## ordered Sc1.5In0.5YN3 (space group Pmmm, No. 47)
PBEsol results
remark: doubtful
conduction-band effective mass: 0.24 m0

## ZrAgKF6 (space group P312, No. 149)
r2SCAN+rVV10 results
conduction-band effective mass: 0.71 m0

## AlNaSe2 (space group R-3m, No. 166)
PBEsol results
conduction-band effective mass: 0.35 m0

## Ga2Al3P2Bi3 (space group R3m, No. 160)
mTASK results
conduction-band effective mass: 0.04 m0

## GaAuHf (space group F-43m, No. 216)
TM results
conduction-band effective mass: 0.34 m0

## KGaS3 (space group Cmc21)
r2SCAN results
conduction-band effective mass: 0.42 m0

## ZnAu2Cl4 (space group I-4, No. 82)
r2SCAN results
conduction-band effective mass: 0.34 m0

## Au2BaO2 (space group I4_1/amd, No. 141)
PBEsol results
conduction-band effective mass: 0.31 m0